Simulation summary

r²SCAN gives an O atom (bonded to 1 In and 3 Zn at 1.92 to 2.22 Å) in amorphous InGaZnO4 (defect-free, quenched sample 8) (remark: such values missed their lab check; a learned potential made the glass; the sign means little, as η is near 1) a ¹⁷O QCC (C_Q) of -2.50 MHz and an electric field gradient asymmetry parameter of 0.95. LAK on r²SCAN geometries gives an O atom (bonded to 1 In, 1 Ga and 1 Zn at 1.91 to 2.07 Å) in amorphous In-Ga-Zn oxide (In:Ga:Zn = 2:1:2) (defect-free, quenched sample 1) (remark: such values missed their lab check; a learned potential made the glass) a ¹⁷O QCC (C_Q) of 5.16 MHz.